Ta10NbV (C2/m) / PET-OMat-S (machine-learned potential) / atomic volume: 17.9 A^3/atom
RuB2 (Pmmn), -1% biaxial strain in the (100) plane / GGA-PBEsol (remark: without LO-TO splitting) / top zone-centre optical mode: 841 cm⁻¹
Mo4S3Se3Te2 (P3m1) / r2SCAN+rVV10 / lowest zone-centre optic mode frequency (negative when imaginary): 16.51 cm⁻¹
SnSi3 (R3m) / MN15-L / calculated band gap Eg: 0.45 eV
MnC2 (P6/mmm), in the MnB2 lattice / r2SCAN+rVV10 / D(E) averaged from about 0.4 eV below to about 0.4 eV above EF: 0.526 states/eV per atom / maximum site-projected spin moment: 3.529 Bohr magnetons
In4N2PAs (I-42m) / GGA-PBEsol (remark: metallic, and in good metals electrons carry most of the heat; the lattice part leaves out scattering by electrons, so may be too high) / lowest zone-centre optic mode frequency (negative when imaginary): 75.48 cm⁻¹ / directionally averaged lattice thermal conductivity κL at room temperature: 15.45 W/m·K / κL (⊥ c, 300 K): 17.24 W/m·K / c-axis lattice thermal conductivity at room temperature: 11.85 W/m·K / isotopically pure lattice thermal conductivity κ_pure at room temperature, averaged over x, y and z: 15.47 W/m·K
RhCoTa (C2/m) / HSE / D(E) averaged from about 0.4 eV below to about 0.4 eV above EF: 0.419 states/eV per atom
AlIn3P2Sb2 (Cmm2), in the In3AlP2As2 lattice / GW (G₀W₀@HSE06) / calculated smallest valence-to-conduction band gap at the same k-point: 1.146 eV
SrRhO3 (Imma) / PBEsol+SOC / D(E) averaged from about 0.2 eV below to about 0.2 eV above EF: 0.716 states/eV per atom / maximum site-projected spin moment: 0.478 Bohr magnetons / largest orbital moment magnitude on any atom: 0.040 Bohr magnetons
NbVCN (P-6m2) / AM05 / D(E) averaged from about 0.2 eV below to about 0.2 eV above EF: 0.719 states/eV per atom / near-EF spin polarization: 5.23 % / maximum site-projected spin moment: 0.188 Bohr magnetons
AlWMo2 (P4/mmm) / PBEsol+DMFT / largest long-lived d-shell local moment in the paramagnetic state: 0.144 Bohr magnetons / max. d-shell μ_inst: 1.753 Bohr magnetons / quasiparticle mass enhancement factor m*/mb: 1.119
Ag2ZnGa (I-4m2) / MACE-MPA-0 (machine-learned potential) (remark: without LO-TO splitting) / top zone-centre optical mode: 146 cm⁻¹